Calculations on the Cr_Zr defect in rhombohedral MgO3Zr (R3c) with the study of a defect in HSE06 (in r2SCAN's lattice) yield a defect's donor level by HSE06, below the conduction-band bottom of 4.95 eV, a defect's acceptor level by HSE06, above the valence-band top of 2.21 eV and a defect's deepest level by HSE06, from the nearer band edge of 2.21 eV.
With DFT (r2SCAN), we obtain for a neutral N vacancy in Sr2VN3 (C2/c) (N-rich) a defect formation energy of 3.3 eV.
With hybrid DFT (HSE06), we obtain for rhombohedral AlLaO3 a theoretical band gap of 5.5 eV. In experiments on it, the band gap is 5.6 eV (perovskite).
Calculations on orthorhombic AgRb3Si4 (Pmmn) with DFT (r2SCAN) yield a volume of 32 Å³/atom.
With an optimally tuned hybrid with spin-orbit coupling, we obtain for tetragonal Ag2AlBS4 (I-4) a theoretical band gap of 3.5 eV.
Calculations on tetragonal ordered Hg0.75Cd0.25Se (I-42m) with hybrid DFT (HSE06) yield a theoretical band gap of 0.2 eV.
Calculations on monoclinic IrO4Y (P21/c) with DFT (r2SCAN) yield a density of 7.58 g/cm³, an energy above competing phases of 135 meV/atom and a cohesive energy of 5.75 eV/atom.
Calculations on orthorhombic N4ScTi3 (Cmmm) with DFT (r2SCAN) yield an elongation of the equilibrium shape of 1, a flatness of the equilibrium shape of 1, a mean surface energy of the equilibrium shape of 1.451 J/m², a formation energy of a 5 nm particle of -1.867 eV per atom and a sphericity of the equilibrium shape of 0.81.
With hybrid DFT (HSE06), we obtain for stannite Cu2GeHgTe4 (I-42m) a theoretical least direct gap of 0.42 eV and a theoretical band gap with spin-orbit coupling of 0.13 eV.
Calculations on hexagonal AlPtZr (P-62m) with DFT (r2SCAN) yield a shear modulus of 53 GPa and a Young's modulus of 145 GPa.
Calculations on monoclinic Ag8Au3 (C2/m) with r2SCAN+rVV10 yield a shear modulus of 33 GPa and a Young's modulus of 92 GPa.
With hybrid DFT (HSE06), we obtain for orthorhombic Mn2O5Pr (Pbam) an energy of formation of -2.4 eV/atom.
Calculations on tetragonal AlCu2InSe4 (I-4) with HSEsol yield a volume of 23 Å³/atom.
With r2SCAN+rVV10, we obtain for Bi5CuS8 (C2) a shear modulus of 25 GPa and a Young's modulus of 64 GPa.
Calculations on tetragonal Ge3Mo5 (I4/mcm) with DFT-PBEsol yield an energy of formation of -0.2 eV/atom.
Calculations on hexagonal AlHf4N3 (P63/mmc) with r2SCAN+rVV10 yield an energy of formation of -1.6 eV/atom.